Formula; Case; Functional; Remark; Stable charge with the Fermi level at the VBM of Si [e]; Stable charge with the Fermi level at the CBM of Si [e]
a Si dangling bond (backed by three Si) near the interface of nitrided SiO2 on Si(001); 1.4 Å into the Si from interface 1; HISS; "one site in one model; shallow levels aren't counted"; 1; -1
Si vacancy defect near the (001) Si/Si4O5N2 interface; 3.3 Å from interface 2 into the Si, bonded to 4 Si atoms; TASK; "one site in one model; shallow levels aren't counted; includes a wider rearrangement of the stack; the carrier is trapped on other atoms nearby; probably a metastable form"; 1; -2
a Si dangling bond (backed by three Si) near the interface of HfO2/SiO2 on Si(001) (model 2); 0.8 Å into the Si from interface 1, the upper (001) face of Si against SiO2; HISS; "one site in one model; shallow levels aren't counted"; 1; -1
H interstitial near the Si(001) interface with Si3N4; 0.5 Å into Si from interface 1, 1 N bond(s) at q = +1, 2 Si bond(s) at q = -1; TASK; "one site in one model; shallow levels aren't counted"; 1; -1